{"formula": "InGaAl₆As₈", "sg": "Imm2", "xc": "r²SCAN", "energy relative to the composition-weighted average of GaAl₃As₄ and InAl₃As₄ in their Amm2 forms [meV/atom]": 1.903}